Compound; Symmetry; Case; Method; Electron affinity χ [eV]
monoclinic SbS2; C2/m, No. 12; 2D sheet, 4 layers; TM; 3.64